We ran r2SCAN+U on Ca₂CoNpO₆ in #14 and found that its site moments (Co) is 2.58 μB and its site moments (Np) is 1.12 μB.